Computed values

| compound | symmetry | system | functional | remark | result |
|---|---|---|---|---|---|
| Ru(0001) with 4.0 Cl/nm² on the terrace | - | etch step *RuO3 + *Cl → RuO3Cl(g) (the Ru is an adatom, and takes Cl from the terrace), 1.01 nm² supercell | r2SCAN+rVV10 | not checked against measurements; a higher saddle may lie on the way; a lower path may exist; a structure isn't fully relaxed; the product is barely a minimum | reverse barrier (from the adsorbed products) 0.01 eV |
| o-ZrO₂ (Pca2₁, polar) with 3.12% of O sites vacant and uncompensated | - | Zr₃₂O₆₂ supercell, cell shape and volume relaxed to zero stress | PBEsol | not checked against measurements | lattice constant a 5.254 Å; lattice constant b 5.052 Å; lattice constant c 5.050 Å |
| monoclinic hafnium oxide | P2₁/c, monoclinic | baddeleyite-type, a < b < c setting, β = 100°, uniaxial strain ⊥ (100), no lateral cell relaxation | r2SCAN | past the peak, where the crystal may have given way; past the first instability in r2SCAN | true tensile stress (at 12.8% tensile strain) 21.7 GPa |
| MnP-type NiSi | Pnma | Ge migration by the vacancy mechanism, path: the lowest for long-range travel along one line, on Ni's site, paired with a vacancy of Ni | r2SCAN | not checked against measurements | migration barrier 2.31 eV |